InAl4PSb4 [No. 82]; r2SCAN; ΔEf -0.3 eV per atom
SrPdNiAl5 [No. 44]; r2SCAN+rVV10; ΔEf -0.6 eV per atom
Au4Cu3 [No. 139]; PET-OMat-S (machine-learned potential); ΔEf 0.0 eV per atom
Ba3MgGe2 [No. 72]; LDA (remark: doubtful: it includes the strain energy of another functional's geometry); ΔEf -0.5 eV per atom